DFT results

## Ti$_3$CN$_2$ (space group Immm)
r2SCAN results
theoretical E$_g$: 0.00 eV

## ZnBe$_7$O$_8$ (space group P$\bar{4}$m2)
r2SCAN results
rigidity modulus: 133 GPa
modulus of elasticity in tension: 329 GPa

## 4H-silicon carbide
r2SCAN results
ε$_∞$: 6.62
frequency of the lowest-lying optic mode at the zone centre: 200 1/cm
highest phonon frequency at Γ with the non-analytical term correction: 978 1/cm
mean polar phonon frequency: 795 1/cm
observed: electronic permittivity = 6.56 (4H, in the basal plane)

## Ta$_2$MoTcNi$_2$B$_4$ (space group Pmm2)
a learned potential, harmonic, on a structure that the potential relaxed and DFT didn't results
frequency of the softest zone-centre optic mode with a machine-learning interatomic potential (negative when imaginary): 141 1/cm
highest Γ-point phonon frequency without LO-TO splitting (machine-learning potential): 664 1/cm
phonon ω$_{min}$ over cell-doubling q (ML potential, < 0 if imaginary): 89 1/cm
imaginary soft-mode frequency from an ML potential (most negative value, 0 if none): 0 1/cm
highest phonon frequency from a machine-learned interatomic potential: 664 1/cm
MLIP-predicted mean phonon wavenumber: 345 1/cm

## Sr$_3$PbSeS$_3$ (space group P4/mmm)
G0W0 from r2SCAN (with r2SCAN's spin-orbit coupling added) results
theoretical minimum direct band gap (G0W0+SOC): 1.20 eV
theoretical minimum direct gap minus fundamental gap from G0W0 with spin-orbit coupling: 0.00 eV

## Sc2Zn2O (space group Fd-3m)
r2SCAN+rVV10 results
total magnetic moment per atom: 0.00 μ_B/atom

## BeGa$_2$GeP$_4$ (space group I$\bar{4}$2m)
r2SCAN+rVV10 results
formation enthalpy: -0.42 eV atom⁻¹

## Sc$_3$ZnAl$_7$Ge (space group Cmcm)
r2SCAN results
average volume per atom: 17.1 Å³/atom